Simulation summary

compound, space group, theory, volume [Å³/atom]
InBi3Se2Te4, Imm2, GGA-PBEsol, 30.1